According to rev-vdW-DF2, Ru(CO)2* → Ru(CO)* + CO* on Ru(10-15) has a ruthenium-carbon distance in the activated complex (bond being broken) of 2.24 Å, a ν‡ (magnitude of the imaginary frequency, fixed slab) of 35 cm⁻¹, a net atomic Bader charges summed over the adsorbate in the transition state of -0.59 e and an E_ZPE(TS) − E_ZPE(IS) of 0.01 eV.